Ti3MoCN (space group Imm2) (-3% uniaxial strain along [010]) was studied in AM05, where its density of states N(E) averaged over approximately E_F ± 0.2 eV equals 0.582 states/eV per atom.